Relaxed structures from a DFT study of O on P's site at the In core of the 30° Shockley partial in InP (F-43m)

They can include metastable forms and reference structures, such as a clean host or a free molecule. Learned potentials proposed many of the starting structures, and made any amorphous part.

The defect in the dipole's cell (In288OP287, charge +1), relaxed in r2SCAN:
576
Lattice="22.3452 -20.4671 0.9988 21.172 20.4671 -0.9253 0 0 16.707" pbc="T T T"
P 13.003 9.805 -0.407
P 27.513 9.775 -0.254
In 29.91 10.636 -0.34
In 15.423 10.67 -0.291
P 15.445 13.248 -0.283
P 17.892 6.396 -0.227
P 25.141 6.373 -0.192
In 20.313 7.228 -0.19
In 27.546 7.22 -0.25
P 20.284 9.784 -0.206
In 22.699 10.627 -0.201
P 22.701 13.184 -0.162
In 17.886 14.049 -0.182
In 25.108 14.034 -0.197
In 25.215 3.819 -0.129
P 17.963 16.608 -0.086
P 25.132 16.589 -0.114
In 20.388 17.475 -0.064
In 15.86 0.445 0.035
In 22.944 0.414 0.027
P 13.522 -0.479 0.14
In 27.997 -2.979 0.243
In 13.55 -3.036 0.294
P 30.524 -7.231 0.397
P 32.964 -3.752 0.383
In 11.179 -6.572 0.484
In 32.938 -6.328 0.496
P 11.228 -4.055 0.494
P 8.739 -7.289 0.62
In 6.35 -3.01 0.739
In 35.385 -2.919 0.862
P 6.39 -0.445 0.873
In 4.058 0.469 0.993
P 35.566 -0.377 1.14
P 42.9 -0.428 1.071
In 40.493 0.436 1.126
P 4.405 3.003 1.247
In 6.858 3.833 1.307
P 6.919 6.389 1.422
In 35.917 3.857 1.484
P 35.972 6.413 1.545
P 9.974 -0.639 1.634
In 9.357 7.205 1.619
P 11.891 2.924 1.719
P 33.511 3.12 1.696
In 31.149 7.272 1.701
P 31.134 9.82 1.73
In 11.79 10.672 1.668
In 14.301 3.832 1.845
P 14.241 6.392 1.763
P 28.763 6.383 1.831
In 16.663 7.246 1.846
P 16.642 9.811 1.809
In 26.313 10.625 1.842
In 28.824 3.824 1.896
P 21.524 6.378 1.906
In 23.936 7.222 1.898
P 23.904 9.779 1.885
In 19.07 10.638 1.877
P 19.085 13.198 1.91
P 26.306 13.181 1.877
In 21.503 14.048 1.93
P 31.246 -0.464 2
P 19.182 2.981 1.957
P 26.428 2.967 1.962
In 21.596 3.822 1.973
P 21.561 16.607 2.021
In 23.975 17.47 1.997
P 24.184 -0.442 2.113
In 12.244 0.411 2.143
In 19.35 0.43 2.137
In 26.585 0.414 2.076
In 21.925 -16.621 2.241
P 16.949 -0.424 2.186
P 19.51 -17.482 2.282
P 21.999 -14.065 2.333
In 24.417 -13.213 2.34
In 21.995 -6.393 2.339
P 21.93 -3.837 2.264
In 17.104 -2.979 2.3
In 24.343 -2.993 2.273
In 33.489 0.652 2.312
In 17.196 -13.198 2.391
P 24.441 -10.654 2.372
P 17.201 -10.644 2.423
In 19.609 -9.795 2.374
In 26.862 -9.811 2.418
P 26.852 -7.252 2.388
P 19.584 -7.24 2.357
In 14.754 -6.406 2.448
P 14.71 -3.848 2.409
P 29.227 -3.845 2.364
In 31.642 -2.96 2.408
In 29.272 -6.401 2.466
In 9.965 -3.106 2.478
P 31.724 -10.686 2.564
In 12.375 -9.822 2.57
P 12.359 -7.272 2.61
P 34.158 -7.219 2.606
In 7.536 -6.442 2.719
In 36.587 -6.391 2.819
P 7.561 -3.889 2.778
In 7.819 0.428 2.805
P 36.647 -3.829 2.911
In 39.096 -3.007 3.005
P 2.947 -0.436 3.09
In 0.553 0.437 3.137
P 39.339 -0.458 3.21
In 36.955 0.393 3.262
P 8.132 2.928 3.38
P 37.09 2.961 3.55
In 10.59 3.725 3.747
P 10.581 6.31 3.73
In 34.78 7.253 3.656
In 32.374 3.985 3.815
P 32.348 6.509 3.798
In 12.997 7.216 3.836
P 13.002 9.791 3.775
In 29.931 10.645 3.834
P 17.88 6.39 3.95
In 27.559 7.234 3.922
P 27.527 9.789 3.92
In 15.426 10.643 3.898
P 15.449 13.209 3.919
P 15.525 2.976 3.972
P 30.034 2.965 3.973
In 17.951 3.828 4.028
In 25.22 3.82 4.045
P 25.154 6.376 3.982
In 20.304 7.226 3.987
P 20.281 9.786 3.967
In 22.698 10.635 3.974
P 22.71 13.197 4.009
In 17.877 14.043 4.003
In 25.122 14.052 3.977
In 30.116 0.389 4.13
P 22.818 2.97 4.068
P 17.938 16.602 4.099
P 25.187 16.615 4.058
In 20.36 17.466 4.119
P 27.732 -0.455 4.21
P 20.589 -0.435 4.211
In 15.663 0.429 4.238
In 22.986 0.418 4.196
P 23.117 -17.476 4.329
In 25.542 -16.614 4.338
In 20.722 -2.988 4.348
In 18.31 -16.625 4.385
P 25.623 -14.058 4.433
In 20.795 -13.209 4.427
P 23.206 -7.244 4.437
In 18.379 -6.395 4.449
P 18.32 -3.84 4.381
P 25.562 -3.849 4.382
In 27.979 -2.998 4.426
P 13.223 -0.435 4.369
P 18.386 -14.065 4.468
In 28.049 -13.212 4.502
P 20.811 -10.65 4.462
P 28.087 -10.649 4.518
In 16.003 -9.803 4.524
In 23.225 -9.801 4.457
P 15.977 -7.251 4.518
In 25.625 -6.404 4.465
In 13.477 -2.987 4.476
P 13.606 -10.67 4.618
In 30.514 -9.8 4.632
P 30.529 -7.226 4.571
P 32.986 -3.732 4.551
In 11.117 -6.366 4.673
In 32.946 -6.317 4.665
P 11.061 -3.773 4.689
P 8.737 -7.267 4.797
In 6.432 -3.001 4.907
In 35.448 -2.968 5.015
P 6.717 -0.438 4.996
In 4.267 0.427 5.133
In 33.598 0.642 5.118
P 42.865 -0.442 5.278
In 40.48 0.434 5.346
P 35.856 -0.466 5.435
P 4.434 2.981 5.411
In 6.877 3.815 5.463
P 6.928 6.378 5.585
In 35.948 3.888 5.668
P 35.982 6.433 5.737
In 9.36 7.205 5.787
In 11.789 10.675 5.842
P 11.84 2.89 5.927
P 33.566 3.087 5.864
P 14.227 6.368 5.949
In 31.148 7.283 5.913
P 31.134 9.827 5.918
In 14.272 3.801 6.035
In 28.815 3.831 6.04
P 28.761 6.388 6.007
In 16.652 7.23 6.029
P 16.64 9.795 6.001
In 26.311 10.618 6.016
P 19.189 2.981 6.128
P 26.422 2.967 6.14
In 21.603 3.822 6.147
P 21.526 6.377 6.079
In 23.938 7.22 6.069
P 23.902 9.776 6.058
In 19.067 10.63 6.053
P 19.089 13.19 6.086
P 26.298 13.173 6.056
In 21.506 14.047 6.104
P 31.482 -0.38 6.199
P 21.568 16.607 6.187
In 23.98 17.479 6.155
P 16.972 -0.434 6.283
P 24.161 -0.445 6.313
In 19.367 0.429 6.272
In 26.552 0.415 6.291
In 21.915 -16.616 6.424
P 19.501 -17.479 6.466
P 21.997 -14.059 6.511
In 24.412 -13.2 6.519
P 24.444 -10.643 6.549
P 19.582 -7.237 6.544
In 21.994 -6.393 6.523
P 14.711 -3.86 6.535
P 21.927 -3.838 6.452
P 29.258 -3.818 6.535
In 17.103 -2.988 6.456
In 24.34 -2.995 6.458
In 17.209 -13.191 6.572
P 17.204 -10.638 6.611
In 19.612 -9.792 6.557
In 26.866 -9.799 6.598
P 26.864 -7.238 6.564
In 14.76 -6.416 6.605
In 29.287 -6.381 6.639
In 31.675 -2.907 6.572
In 12.102 0.404 6.563
P 31.725 -10.686 6.738
In 12.382 -9.84 6.703
P 12.364 -7.289 6.698
P 34.156 -7.216 6.781
In 7.529 -6.459 6.905
In 9.927 -3.105 6.915
In 36.59 -6.405 7.011
P 7.528 -3.91 6.996
P 36.647 -3.846 7.115
In 39.087 -3.001 7.197
P 2.978 -0.424 7.192
In 7.675 0.446 7.227
In 0.577 0.437 7.281
P 39.322 -0.451 7.448
In 36.946 0.447 7.569
P 8.088 2.966 7.58
P 9.928 -0.63 7.738
P 37.097 2.997 7.756
In 34.772 7.26 7.845
In 10.559 3.748 7.943
P 10.573 6.329 7.909
In 32.374 3.876 7.967
P 32.366 6.43 7.974
In 12.994 7.227 8.014
P 13.002 9.804 7.954
In 29.913 10.63 8.018
P 15.554 2.979 8.144
P 30.003 3.001 8.143
P 17.891 6.397 8.127
In 27.55 7.216 8.103
P 20.282 9.784 8.143
P 27.514 9.772 8.099
In 22.698 10.627 8.149
In 15.427 10.654 8.086
P 15.454 13.226 8.118
In 30.203 0.461 8.24
P 22.814 2.967 8.249
In 17.966 3.842 8.199
In 25.22 3.817 8.226
P 25.144 6.372 8.161
In 20.312 7.228 8.161
P 22.699 13.185 8.186
In 17.89 14.041 8.18
In 25.106 14.034 8.153
P 25.13 16.59 8.234
P 17.969 16.601 8.267
In 20.391 17.473 8.295
P 20.543 -0.429 8.399
P 27.813 -0.434 8.365
In 15.859 0.444 8.389
In 22.951 0.414 8.389
P 23.124 -17.476 8.501
In 25.552 -16.615 8.499
In 20.703 -2.982 8.526
P 13.521 -0.48 8.493
In 18.326 -16.619 8.577
P 25.627 -14.058 8.6
In 20.8 -13.205 8.608
P 20.819 -10.647 8.64
In 23.233 -9.796 8.637
P 23.218 -7.239 8.614
In 18.364 -6.39 8.629
In 25.636 -6.393 8.641
P 18.296 -3.833 8.561
P 25.583 -3.836 8.558
In 13.549 -3.037 8.646
In 28.003 -2.981 8.596
P 18.393 -14.062 8.651
In 28.057 -13.221 8.669
P 28.09 -10.655 8.693
In 15.987 -9.8 8.704
P 15.957 -7.243 8.701
P 30.527 -7.225 8.748
P 32.968 -3.735 8.731
P 13.58 -10.648 8.803
In 30.515 -9.8 8.806
In 11.178 -6.573 8.835
In 32.942 -6.317 8.839
P 11.227 -4.056 8.846
P 8.74 -7.294 8.975
In 6.348 -3.009 9.089
In 35.412 -2.958 9.185
P 6.388 -0.444 9.224
In 4.056 0.471 9.343
P 42.919 -0.433 9.467
In 40.514 0.426 9.54
P 35.698 -0.438 9.645
P 4.405 3.005 9.597
In 6.859 3.837 9.658
P 6.922 6.395 9.776
In 35.941 3.847 9.887
P 35.978 6.402 9.92
P 9.973 -0.639 9.982
In 9.36 7.215 9.973
In 11.795 10.692 10.023
P 11.891 2.924 10.072
P 33.534 3.095 10.075
P 14.242 6.391 10.119
In 31.155 7.26 10.07
P 31.136 9.81 10.09
In 14.301 3.831 10.199
P 28.764 6.383 10.188
In 16.665 7.239 10.206
In 23.935 7.223 10.248
P 16.649 9.801 10.18
P 23.903 9.78 10.235
In 19.075 10.631 10.232
In 26.311 10.625 10.192
P 26.305 13.181 10.227
P 19.181 2.98 10.309
P 26.433 2.968 10.32
In 21.595 3.823 10.324
In 28.828 3.826 10.255
P 21.523 6.378 10.257
P 19.095 13.19 10.267
In 21.511 14.042 10.285
P 31.308 -0.425 10.387
In 26.606 0.416 10.449
P 21.572 16.6 10.374
In 23.983 17.468 10.35
P 16.947 -0.425 10.539
P 24.199 -0.438 10.475
In 12.242 0.411 10.495
In 19.348 0.43 10.489
In 21.927 -16.621 10.605
P 21.933 -3.835 10.619
In 24.346 -2.99 10.628
In 33.589 0.614 10.598
P 19.512 -17.487 10.655
P 22.002 -14.064 10.689
In 24.42 -13.209 10.696
P 24.447 -10.649 10.727
In 19.61 -9.796 10.729
P 19.585 -7.24 10.712
P 26.864 -7.241 10.742
In 21.997 -6.391 10.694
P 29.25 -3.826 10.72
In 17.102 -2.98 10.653
In 17.201 -13.201 10.751
P 17.202 -10.647 10.78
In 26.868 -9.802 10.773
In 14.752 -6.407 10.8
In 29.285 -6.385 10.818
P 14.709 -3.849 10.762
In 9.963 -3.105 10.829
In 31.666 -2.932 10.766
P 31.73 -10.672 10.918
In 12.375 -9.825 10.916
P 12.357 -7.275 10.96
P 34.165 -7.189 10.96
In 7.535 -6.44 11.069
P 7.56 -3.888 11.128
In 36.589 -6.355 11.203
In 7.822 0.431 11.155
P 36.655 -3.764 11.299
In 39.126 -3.018 11.363
P 2.971 -0.439 11.451
In 0.586 0.439 11.507
P 39.304 -0.468 11.638
P 8.134 2.932 11.73
In 36.9 0.33 11.83
P 37.072 2.912 11.979
In 34.771 7.266 12.008
In 10.592 3.729 12.099
P 10.584 6.316 12.082
P 13.004 9.801 12.127
In 32.392 3.939 12.204
P 32.356 6.471 12.164
In 13 7.222 12.188
In 29.927 10.65 12.184
P 15.524 2.975 12.325
P 30.036 2.971 12.339
P 17.884 6.383 12.306
P 25.15 6.38 12.334
In 20.307 7.223 12.341
In 27.553 7.237 12.275
P 20.286 9.782 12.322
P 27.524 9.792 12.272
In 22.701 10.632 12.328
In 15.426 10.654 12.257
P 15.455 13.227 12.283
In 25.127 14.05 12.331
P 22.814 2.971 12.42
In 17.951 3.823 12.382
In 25.215 3.824 12.396
P 22.716 13.193 12.364
In 17.893 14.034 12.36
P 25.192 16.613 12.412
In 22.981 0.42 12.546
In 30.18 0.405 12.534
P 17.959 16.59 12.456
In 20.38 17.455 12.474
P 20.586 -0.435 12.563
P 27.786 -0.442 12.578
In 15.66 0.428 12.59
P 23.132 -17.472 12.686
In 25.554 -16.606 12.692
P 18.319 -3.84 12.734
P 25.573 -3.841 12.735
In 20.721 -2.988 12.701
P 13.22 -0.435 12.722
In 18.307 -16.654 12.761
P 18.378 -14.087 12.828
P 25.632 -14.049 12.788
In 20.789 -13.217 12.782
P 20.81 -10.656 12.816
In 23.225 -9.802 12.81
P 23.211 -7.242 12.79
In 18.378 -6.395 12.803
In 25.63 -6.399 12.818
In 13.476 -2.987 12.828
In 27.991 -2.989 12.781
In 28.058 -13.198 12.855
P 28.102 -10.632 12.872
In 16.001 -9.802 12.877
P 15.976 -7.251 12.871
P 30.559 -7.186 12.925
P 33.04 -3.636 12.917
P 13.601 -10.661 12.971
In 30.531 -9.77 12.985
In 11.115 -6.363 13.023
In 32.982 -6.257 13.02
P 11.058 -3.771 13.04
P 8.734 -7.263 13.148
In 6.437 -3 13.259
P 6.734 -0.439 13.35
In 35.493 -2.753 13.379
In 33.781 0.545 13.445
In 4.289 0.43 13.488
P 42.891 -0.452 13.638
O 35.888 -0.447 13.746
In 40.519 0.432 13.709
P 4.444 2.985 13.764
In 6.884 3.821 13.816
P 6.934 6.385 13.938
In 35.931 3.947 14.041
P 35.973 6.473 14.095
In 9.365 7.216 14.139
P 33.602 3.005 14.243
In 11.797 10.692 14.192
P 11.84 2.89 14.279
P 14.228 6.368 14.299
In 31.141 7.288 14.257
P 16.645 9.793 14.349
P 31.13 9.83 14.265
In 14.272 3.801 14.387
In 28.803 3.838 14.399
P 21.525 6.377 14.434
P 28.755 6.394 14.358
In 16.654 7.228 14.381
In 23.937 7.221 14.423
P 23.902 9.776 14.413
In 19.073 10.626 14.408
In 26.31 10.619 14.371
P 19.098 13.185 14.444
P 26.3 13.174 14.411
P 19.188 2.979 14.483
P 26.414 2.969 14.49
In 21.601 3.822 14.5
In 21.514 14.041 14.459
P 21.578 16.601 14.546
In 23.989 17.476 14.51
P 16.969 -0.435 14.636
P 31.593 -0.367 14.588
In 19.364 0.428 14.624
In 26.546 0.417 14.635
P 24.157 -0.445 14.659
P 19.524 -17.485 14.828
In 21.933 -16.609 14.78
P 21.928 -3.838 14.804
In 17.102 -2.987 14.809
In 24.34 -2.995 14.809
P 22 -14.055 14.865
In 17.212 -13.185 14.927
In 24.416 -13.196 14.872
P 24.448 -10.639 14.901
In 19.612 -9.792 14.909
P 19.583 -7.237 14.896
P 26.872 -7.232 14.916
In 21.995 -6.393 14.875
P 14.71 -3.858 14.887
P 29.266 -3.81 14.891
In 31.678 -2.9 14.948
In 12.103 0.404 14.918
P 17.204 -10.635 14.963
In 26.871 -9.793 14.951
In 14.758 -6.413 14.958
In 29.295 -6.375 14.993
P 31.732 -10.672 15.09
In 12.375 -9.829 15.054
P 12.361 -7.28 15.05
P 34.16 -7.19 15.133
In 7.529 -6.456 15.258
In 36.572 -6.324 15.332
In 9.928 -3.104 15.27
P 7.529 -3.908 15.351
P 36.635 -3.719 15.455
In 39.114 -2.992 15.542
P 2.999 -0.427 15.543
In 0.606 0.438 15.629
In 7.681 0.447 15.584
P 39.227 -0.438 15.731
In 36.804 0.378 15.713
P 8.089 2.968 15.934
P 9.931 -0.63 16.097
P 37.073 2.942 16.063
In 34.753 7.288 16.202
In 10.561 3.75 16.296
In 32.366 3.876 16.304
P 10.575 6.331 16.26
P 32.356 6.433 16.31
In 12.995 7.228 16.363
P 15.554 2.98 16.497
P 29.996 2.998 16.488
In 30.198 0.456 16.579
P 22.81 2.967 16.602
In 17.967 3.842 16.553
P 20.538 -0.43 16.749
P 27.802 -0.434 16.699
P 23.138 -17.475 16.853
In 18.304 -16.639 16.916
In 25.562 -16.613 16.853
P 18.296 -3.832 16.913
P 25.58 -3.838 16.909
In 20.703 -2.983 16.879
P 18.382 -14.077 17.001
P 25.63 -14.057 16.952
In 20.792 -13.213 16.961
In 28.059 -13.222 17.022
P 20.815 -10.653 16.992
P 28.089 -10.657 17.046
In 23.229 -9.8 16.989
P 23.216 -7.242 16.966
In 18.364 -6.389 16.981
In 25.634 -6.396 16.993
In 15.985 -9.795 17.057
P 15.956 -7.239 17.053
P 13.573 -10.627 17.154
In 30.514 -9.804 17.161
